Q: What does HSE06 hybrid DFT give for Ni3TeO6 (nickel orthotellurate) (R3) (remark: not the ground state)?
A: The magnetic moment is 0.60 μB per atom.